At the GGA-PBEsol level, Ni5Li2Sn in I4/mmm shows a density ρ of 7.681 g/cm³, an avg. NN distance rNN of 2.425 angstrom, a lattice parameter a of 3.993 angstrom, a unit-cell edge length c of 11.55 angstrom and an average nearest-neighbor distance at the 12-coordinate Li site of 2.547 angstrom.